Computed values

* V2BiTaO10 (space group Amm2, #38): PET-OMat-S (machine-learned potential) lowest zone-center optical phonon frequency (negative if imaginary) -59.74 cm^-1
* CsCl-type CsBr (space group Pm-3m): r²SCAN cell volume per atom 40 A^3/atom